Simulation summary

trigonal S₅Se₃Ti₃V (space group P3m1); optB86b-vdW (remark: doubtful: it includes the strain energy of another functional's geometry); formation enthalpy: -1.14 eV per atom